DFT results

harmonic transition-state theory on rev-vdW-DF2 gives the reaction NH2N* → NHN* + H* on Ru(10-15) (remark: this method missed its lab check on barriers) a log10(kf/s⁻¹) at 200 °C of 7.5, a log10(kf/s⁻¹) at 300 °C of 8.5, a log10(kf/s⁻¹) at 400 °C of 9.2 and a log10 of the site-normalized backward rate constant in s⁻¹ at unit coverages, 300 °C of -0.1.
harmonic transition-state theory on optB88-vdW//rev-vdW-DF2 predicts that *SiBr2Cl → *SiBr2 + *Cl on Mo5Si3(110) (Si-terminated) (remark: the same calculation in rev-vdW-DF2 missed its lab check on barriers; further bonds break past the saddle) has a log10(kf/s⁻¹) at 200 °C of 10.1, a log10(kf/s⁻¹) at 300 °C of 10.6, a log10(kf/s⁻¹) at 400 °C of 10.9 and a log10 of the site-normalized backward rate constant in s⁻¹ at unit coverages, 300 °C of 2.7.
harmonic transition-state theory on r²SCAN+rVV10//rev-vdW-DF2 predicts that the reaction Hf(N(CH3)2)(NH2)* → Hf(N(CH3)2)(NH)* + H* on Hf/N-terminated HfN(100) (remark: the same calculation in rev-vdW-DF2 missed its lab check on barriers; the program warned about an electronic state; the barrier may be too low, as DFT didn't follow the whole path) has a log10(kf/s⁻¹) at 200 °C of 5.4, a log10(kf/s⁻¹) at 300 °C of 6.7, a log10(kf/s⁻¹) at 400 °C of 7.6 and a log10 of the site-normalized backward rate constant in s⁻¹ at unit coverages, 300 °C of 0.8.
harmonic transition-state theory on rev-vdW-DF2 gives *RuCl2(CO)2 → *RuCl(CO)2 + *Cl on RuAl(100) (Al-terminated) (remark: this method missed its lab check on barriers; the barrier may be too low, as DFT didn't follow the whole path) a log10(kf/s⁻¹) at 200 °C of 10.3, a log10(kf/s⁻¹) at 300 °C of 11.0, a log10(kf/s⁻¹) at 400 °C of 11.5 and a log10 of the site-normalized backward rate constant in s⁻¹ at unit coverages, 300 °C of 4.0.
harmonic transition-state theory on rev-vdW-DF2 gives the reaction cyclo[CH(SiI)CHCHCHCH]* → cyclo[CH(Si)CHCHCHCH]* + I* on Ru/Si-terminated CsCl-type RuSi(110) (remark: this method missed its lab check on barriers; close to its periodic image, so may depend on the cell's size; the barrier may be far too high, as the path may not begin at the reactant's lowest pose; DFT didn't follow the whole path) a log10(kf/s⁻¹) at 200 °C of 8.4, a log10(kf/s⁻¹) at 300 °C of 9.1, a log10(kf/s⁻¹) at 400 °C of 9.6 and a log10 of the site-normalized backward rate constant in s⁻¹ at unit coverages, 300 °C of 9.3.
harmonic transition-state theory on rev-vdW-DF2 gives the surface reaction chain-C6(ads) → CCCC(ads) + C2(ads) on Rh(211) (chain-C6: a chain of bare carbon atoms) (remark: this method missed its lab check on barriers) a log10(kf/s⁻¹) at 200 °C of 3.8, a log10(kf/s⁻¹) at 300 °C of 5.5, a log10(kf/s⁻¹) at 400 °C of 6.7 and a log10 of the site-normalized backward rate constant in s⁻¹ at unit coverages, 300 °C of -1.4.
harmonic transition-state theory on RPBE//rev-vdW-DF2 gives the dissociation of adsorbed AlHCl2 into adsorbed AlHCl and Cl on W(110) a log10(kf/s⁻¹) at 200 °C of 12.3, a log10(kf/s⁻¹) at 300 °C of 12.3, a log10(kf/s⁻¹) at 400 °C of 12.4, a log10 of the site-normalized backward rate constant in s⁻¹ at unit coverages, 300 °C of 9.1 and a log10 of the reactive sticking coefficient at 300 °C of 0.0.
harmonic transition-state theory on r²SCAN+rVV10//rev-vdW-DF2 gives *Ir(CH2CHCH2)(CO)3 + *O → *Ir(CH2CHCH2)(CO)2 + *CO2 on Ir(111) (remark: the same calculation in rev-vdW-DF2 missed its lab check on barriers; a bond is so stretched that an adsorbate may be little more than its pieces; a ligand is bound by another atom than usual; a lower path, on which other bonds change too, may exist; only an estimate, as no saddle converged; further bonds break past the saddle) a log10 k_fwd (s⁻¹ per site, unit coverages) at 200 °C of 0.1, a log10 k_fwd (s⁻¹ per site, unit coverages) at 300 °C of 2.3 and a log10 k_fwd (s⁻¹ per site, unit coverages) at 400 °C of 3.9.
harmonic transition-state theory on optB88-vdW//rev-vdW-DF2 predicts that *MoHO2Br + *H → *MoO2Br + *H2 on Mo(110) (remark: the same calculation in rev-vdW-DF2 missed its lab check on barriers) has a log10 k_fwd (s⁻¹ per site, unit coverages) at 200 °C of 1.4, a log10 k_fwd (s⁻¹ per site, unit coverages) at 300 °C of 3.6, a log10 k_fwd (s⁻¹ per site, unit coverages) at 400 °C of 5.2 and a log10 of the site-normalized backward rate constant in s⁻¹ at unit coverages, 300 °C of 9.7.
harmonic transition-state theory on optB88-vdW//rev-vdW-DF2 predicts that TiI2* + H* → TiI* + HI* over the Al-terminated γ-TiAl (110) surface (remark: the same calculation in rev-vdW-DF2 missed its lab check on barriers; only an estimate, as no saddle converged) has a log10 k_fwd (s⁻¹ per site, unit coverages) at 200 °C of -11.0, a log10 k_fwd (s⁻¹ per site, unit coverages) at 300 °C of -6.5, a log10 k_fwd (s⁻¹ per site, unit coverages) at 400 °C of -3.4 and a log10 of the site-normalized backward rate constant in s⁻¹ at unit coverages, 300 °C of 13.1.
harmonic transition-state theory on rev-vdW-DF2 gives the reaction Ti(N(CH3)2)* → Ti(CH3NCH2)* + H* on Si-terminated C54-TiSi2(111) (remark: this method missed its lab check on barriers; the barrier may be too low, as DFT didn't follow the whole path) a log10(kf/s⁻¹) at 200 °C of 2.8, a log10(kf/s⁻¹) at 300 °C of 4.5, a log10(kf/s⁻¹) at 400 °C of 5.7 and a log10 of the site-normalized backward rate constant in s⁻¹ at unit coverages, 300 °C of 8.8.
harmonic transition-state theory on rev-vdW-DF2 predicts that the reaction W(OH)Cl4* → WCl4* + OH* on Si-terminated tetragonal WSi2(112) (remark: this method missed its lab check on barriers; the surface itself rearranges; a reactant or product has no intact minimum) has a log10(kf/s⁻¹) at 200 °C of 10.2, a log10(kf/s⁻¹) at 300 °C of 10.8 and a log10(kf/s⁻¹) at 400 °C of 11.2.
harmonic transition-state theory on optB88-vdW//rev-vdW-DF2 predicts that the transfer of one chlorine atom from adsorbed MoO(NH3)Cl to the Mo/N-terminated β-Mo2N(001) surface to leave adsorbed MoO(NH3) (remark: the same calculation in rev-vdW-DF2 missed its lab check on barriers) has a log10(kf/s⁻¹) at 200 °C of 6.1, a log10(kf/s⁻¹) at 300 °C of 7.3, a log10(kf/s⁻¹) at 400 °C of 8.2 and a log10 of the site-normalized backward rate constant in s⁻¹ at unit coverages, 300 °C of 11.2.
harmonic transition-state theory on r²SCAN+rVV10//rev-vdW-DF2 gives the reaction CH2NH* → CH2* + NH* on Si-terminated TaSi2(10-12) (remark: the same calculation in rev-vdW-DF2 missed its lab check on barriers; the surface itself rearranges) a log10(kf/s⁻¹) at 200 °C of 3.0, a log10(kf/s⁻¹) at 300 °C of 4.9, a log10(kf/s⁻¹) at 400 °C of 6.2, a log10 of the site-normalized backward rate constant in s⁻¹ at unit coverages, 300 °C of -5.1 and a log10 of the reactive sticking coefficient at 300 °C of 0.0.
harmonic transition-state theory on rev-vdW-DF2 predicts that CHNH2(ads) → NH2(ads) + CH(ads) on mixed-terminated (Co/Si) CoSi(100) (remark: this method missed its lab check on barriers) has a log10(kf/s⁻¹) at 200 °C of 0.1, a log10(kf/s⁻¹) at 300 °C of 2.5, a log10(kf/s⁻¹) at 400 °C of 4.2 and a log10 of the site-normalized backward rate constant in s⁻¹ at unit coverages, 300 °C of -1.4.
harmonic transition-state theory on RPBE//rev-vdW-DF2 predicts that the reaction Ti(N(CH3)2)2(C2H4)Cl* → Ti(N(CH3)2)2Cl* + C2H4* on Al-terminated Al3Ti(110) (remark: DFT didn't follow the whole path) has a log10(kf/s⁻¹) at 200 °C of 7.4, a log10(kf/s⁻¹) at 300 °C of 8.3, a log10(kf/s⁻¹) at 400 °C of 9.0 and a log10 of the site-normalized backward rate constant in s⁻¹ at unit coverages, 300 °C of 3.8.
harmonic transition-state theory on optB88-vdW//rev-vdW-DF2 gives *Nb(CH3)Cl2 → *Nb(CH3)Cl + *Cl on NbSi2(10-12) (Si-terminated) (remark: the same calculation in rev-vdW-DF2 missed its lab check on barriers; the surface itself rearranges) a log10(kf/s⁻¹) at 200 °C of 7.3, a log10(kf/s⁻¹) at 300 °C of 8.3 and a log10(kf/s⁻¹) at 400 °C of 9.0.
harmonic transition-state theory on optB88-vdW//rev-vdW-DF2 gives Al(CH3)Cl(ads) → Al(CH3)(ads) + Cl(ads) on CoAl(110) with mixed Al/Co termination (remark: the same calculation in rev-vdW-DF2 missed its lab check on barriers) a log10(kf/s⁻¹) at 200 °C of 10.9, a log10(kf/s⁻¹) at 300 °C of 11.1, a log10(kf/s⁻¹) at 400 °C of 11.3 and a log10 of the site-normalized backward rate constant in s⁻¹ at unit coverages, 300 °C of 9.3.
harmonic transition-state theory on rev-vdW-DF2 predicts that the reaction CH3NCH* → CH3N* + CH* on Mo/Si-terminated tetragonal MoSi2(110) (remark: this method missed its lab check on barriers) has a log10(kf/s⁻¹) at 200 °C of 0.9, a log10(kf/s⁻¹) at 300 °C of 3.1, a log10(kf/s⁻¹) at 400 °C of 4.7 and a log10 of the site-normalized backward rate constant in s⁻¹ at unit coverages, 300 °C of -6.7.
harmonic transition-state theory on optB88-vdW//rev-vdW-DF2 predicts that the reaction SiCH3* → CH3* + Si* on Co(0001) (remark: the same calculation in rev-vdW-DF2 missed its lab check on barriers) has a log10(kf/s⁻¹) at 200 °C of -1.4, a log10(kf/s⁻¹) at 300 °C of 1.0, a log10(kf/s⁻¹) at 400 °C of 2.7 and a log10 of the site-normalized backward rate constant in s⁻¹ at unit coverages, 300 °C of 6.7.
harmonic transition-state theory on RPBE//rev-vdW-DF2 predicts that the reaction Al(CH3CH(CH2)CH3)* + H* → Al* + CH3CH(CH3)CH3* on Al-terminated θ-CuAl2(001) (remark: a lower minimum lies just before the saddle) has a log10 k_fwd (s⁻¹ per site, unit coverages) at 200 °C of -1.7, a log10 k_fwd (s⁻¹ per site, unit coverages) at 300 °C of 0.8 and a log10 k_fwd (s⁻¹ per site, unit coverages) at 400 °C of 2.5.
harmonic transition-state theory on r²SCAN+rVV10//rev-vdW-DF2 predicts that SiF3N(CH3)2* decomposition to N(CH3)2* + SiF3* on an Si-terminated IrSi(011) slab with axes labelled so that b < a < c (remark: the same calculation in rev-vdW-DF2 missed its lab check on barriers) has a log10(kf/s⁻¹) at 200 °C of 10.2, a log10(kf/s⁻¹) at 300 °C of 10.5, a log10(kf/s⁻¹) at 400 °C of 10.7, a log10 of the site-normalized backward rate constant in s⁻¹ at unit coverages, 300 °C of 1.5 and a log10 of the reactive sticking coefficient at 300 °C of 0.0.
harmonic transition-state theory on RPBE//rev-vdW-DF2 gives the dissociation of adsorbed CCHCHCHC into adsorbed CHCHC and CHC on the Al-terminated Al3Ta(110) surface a log10(kf/s⁻¹) at 200 °C of -4.7, a log10(kf/s⁻¹) at 300 °C of -1.6, a log10(kf/s⁻¹) at 400 °C of 0.6 and a log10 of the site-normalized backward rate constant in s⁻¹ at unit coverages, 300 °C of 2.1.
harmonic transition-state theory on optB88-vdW//rev-vdW-DF2 predicts that the elementary step cyclo[CH2CH2CHCHCH]* → c-C5H6* + H* on RhAl(110) (Al/Rh termination) (remark: the same calculation in rev-vdW-DF2 missed its lab check on barriers) has a log10(kf/s⁻¹) at 200 °C of 7.1, a log10(kf/s⁻¹) at 300 °C of 8.3, a log10(kf/s⁻¹) at 400 °C of 9.0 and a log10 of the site-normalized backward rate constant in s⁻¹ at unit coverages, 300 °C of 5.2.